Hf$_6$TiC$_7$ (space group R$\bar{3}$m), neutral missing C atom (v$_{C}$) (site 1 of 4), 42-atom cell, chemical potentials of the pure elements
functional: DFT-r2SCAN
formation enthalpy: 1.0 eV

Pd$_6$NiCu (space group C2/m), neutral missing Pd atom (v$_{Pd}$) (next to 3 Cu, 1 Ni and 8 Pd), 32-atom cell, chemical potentials of the pure elements
functional: DFT-PBEsol
formation enthalpy: 1.4 eV

YSc3In2N6 (space group P-3m1), neutral N vacancy (next to 3 In and 3 Sc), 36-atom cell, from the pure elements
functional: SCAN+rVV10
remark: doubtful: it includes the strain energy of another functional's geometry
formation enthalpy: 2.8 eV

YRhPtSi2 (space group I-4m2), neutral O interstitial, 25-atom cell, from the pure elements
functional: BEEF-vdW
remark: doubtful: it includes the strain energy of another functional's geometry
formation enthalpy: -1.7 eV

Mo4S7Te (space group P3m1), neutral Mo vacancy (site 3 of 4), 36-atom cell, from the pure elements
functional: DFT (LDA)
remark: doubtful: it includes the strain energy of another functional's geometry
formation enthalpy: 6.5 eV

Ga$_2$AlBAs$_4$ (space group Cm), neutral interstitial Cu (Cu$_{i}$), 48-atom cell, chemical potentials of the pure elements
functional: MACE-MPA-0 (machine-learned potential)
formation enthalpy: 0.9 eV

AgHgF$_6$ (space group P$\bar{1}$), neutral interstitial Hg (Hg$_{i}$), 32-atom cell, chemical potentials of the pure elements
functional: SOGGA11
remark: doubtful: it includes the strain energy of another functional's geometry
formation enthalpy: -3.2 eV

Pt5B2 (space group P-1), neutral B interstitial, 28-atom cell, B-rich
functional: DFT-r2SCAN
formation enthalpy: 0.3 eV

HfCoSn (space group P$\bar{6}$2c), neutral antisite Sn on the Co sublattice (Sn$_{Co}$) (9-fold site), 36-atom cell, chemical potentials of the pure elements
functional: optB86b-vdW
remark: doubtful: it includes the strain energy of another functional's geometry
formation enthalpy: 4.0 eV

CaPd$_4$Al$_6$ (space group P$\bar{6}$m2), neutral missing Al atom (v$_{Al}$) (11-fold site), 33-atom cell, chemical potentials of the pure elements
functional: DFT-HSE06
remark: doubtful: it includes the strain energy of another functional's geometry
formation enthalpy: 2.1 eV

La$_2$Pt$_3$SnSi$_4$ (space group P$\bar{4}$m2), neutral missing Pt atom (v$_{Pt}$) (5-fold site), 30-atom cell, chemical potentials of the pure elements
functional: MS-PBEl
remark: doubtful: it includes the strain energy of another functional's geometry
formation enthalpy: 2.1 eV

SrMgCu$_2$ (space group P6$_3$/mmc), neutral antisite Mg on the Cu sublattice (Mg$_{Cu}$), 32-atom cell, chemical potentials of the pure elements
functional: DFT-HSE06
remark: doubtful: it includes the strain energy of another functional's geometry
formation enthalpy: 0.6 eV

Ga$_6$NP$_3$As$_2$ (space group Pm), neutral antisite Ga on the P sublattice (Ga$_{P}$) (site 3 of 3), 24-atom cell, chemical potentials of the pure elements
functional: MS1
remark: doubtful: it includes the strain energy of another functional's geometry
formation enthalpy: 2.1 eV

ScGeSe (space group P4/nmm), neutral interstitial Se (Se$_{i}$), 24-atom cell, chemical potentials of the pure elements
functional: MS-B86bl
remark: doubtful: it includes the strain energy of another functional's geometry
formation enthalpy: 1.7 eV

BaSr$_2$O (space group Fd$\bar{3}$m), neutral interstitial O (O$_{i}$), 32-atom cell, chemical potentials of the pure elements
functional: DFT (LDA)
remark: doubtful: it includes the strain energy of another functional's geometry
formation enthalpy: -5.8 eV

V$_3$Ir (space group Fm$\bar{3}$m), neutral missing Ir atom (Va$_{Ir}$), vanadium-rich, 32 atoms/cell
functional: DFT-PBEsol
formation enthalpy: 2.7 eV

Cs$_2$SnHgBr$_6$ (space group Fm$\bar{3}$m), neutral interstitial Sn (Sn$_{i}$), 40-atom cell, chemical potentials of the pure elements
functional: DFT-r2SCAN
remark: doubtful
formation enthalpy: 1.7 eV

Zr5SnSb2 (space group C2/c), neutral H interstitial, 32-atom cell, from the pure elements
functional: SOGGA
remark: doubtful: it includes the strain energy of another functional's geometry
formation enthalpy: -0.3 eV

Y$_5$Bi$_4$S (space group I4/m), neutral missing Y atom (v$_{Y}$) (next to 4 Bi and 2 S), 30-atom cell, chemical potentials of the pure elements
functional: DFT (LDA)
remark: doubtful: it includes the strain energy of another functional's geometry
formation enthalpy: 2.8 eV

La$_8$Ge$_5$Sb (space group I$\bar{4}$), neutral missing Ge atom (v$_{Ge}$) (site 2 of 2), 28-atom cell, chemical potentials of the pure elements
functional: rev-vdW-DF2
formation enthalpy: 2.8 eV

shandite-type Pd$_3$Tl$_2$S$_2$, neutral missing S atom (v$_{S}$), 28-atom cell, chemical potentials of the pure elements
functional: PET-OMAD-S (machine-learned potential)
formation enthalpy: 2.0 eV

CdZn$_3$SnO$_6$ (space group R3m), neutral antisite Sn on the Zn sublattice (Sn$_{Zn}$) (site 2 of 3), 33-atom cell, chemical potentials of the pure elements
functional: DFT-PBEsol
formation enthalpy: -0.5 eV

Pt$_2$PdGe (space group Fmmm), neutral missing Pd atom (v$_{Pd}$), 32-atom cell, chemical potentials of the pure elements
functional: DFT-r2SCAN
formation enthalpy: 1.0 eV

V$_8$GaC$_4$ (space group P$\bar{1}$), neutral missing vanadium atom (Va$_{V}$) (site 4 of 4), 26-atom cell, chemical potentials of the pure elements
functional: DFT-r2SCAN
formation enthalpy: 3.9 eV

ordered In$_{0.4}$Ga$_{0.6}$As$_{0.2}$Sb$_{0.8}$ (space group Imm2), neutral missing In atom (v$_{In}$) (next to 2 As and 2 Sb), 30-atom cell, chemical potentials of the pure elements
functional: SCAN+rVV10
remark: doubtful: it includes the strain energy of another functional's geometry
formation enthalpy: 2.7 eV

CuAlF6 (space group R-3), neutral Al vacancy, 32-atom cell, from the pure elements
functional: MS-PBEl
remark: doubtful: it includes the strain energy of another functional's geometry
formation enthalpy: 16.4 eV

LaRu$_2$Ga$_3$ (space group P6/mmm), neutral missing La atom (v$_{La}$), 36-atom cell, chemical potentials of the pure elements
functional: WC
remark: doubtful: it includes the strain energy of another functional's geometry
formation enthalpy: 3.9 eV

TiPt$_4$S$_4$Se$_6$ (space group P3m1), neutral interstitial Ti (Ti$_{i}$), 45-atom cell, chemical potentials of the pure elements
functional: SCAN+rVV10
remark: doubtful: it includes the strain energy of another functional's geometry
formation enthalpy: -1.4 eV

Ga$_7$PAs$_2$Sb$_4$ (space group Imm2), neutral missing Sb atom (v$_{Sb}$) (site 4 of 4), 28-atom cell, chemical potentials of the pure elements
functional: PBEsol+D3(BJ)
remark: doubtful: it includes the strain energy of another functional's geometry
formation enthalpy: 2.7 eV

PtNi$_5$Al$_6$ (space group P4/mmm), neutral antisite Ni on the Pt sublattice (Ni$_{Pt}$), 48-atom cell, chemical potentials of the pure elements
functional: DFT-PBEsol
formation enthalpy: 0.5 eV

Ca$_2$PdZn$_7$ (space group P$\bar{4}$m2), neutral antisite Pd on the Zn sublattice (Pd$_{Zn}$) (site 1 of 5), 30-atom cell, chemical potentials of the pure elements
functional: DFT-PBEsol
formation enthalpy: -0.7 eV

NbRuCoAl (space group P4mm), neutral antisite Al on the Nb sublattice (Al$_{Nb}$) (next to 1 Al, 8 Co and 5 Nb), 48-atom cell, chemical potentials of the pure elements
functional: DFT-r2SCAN
remark: not the ground state
formation enthalpy: -0.8 eV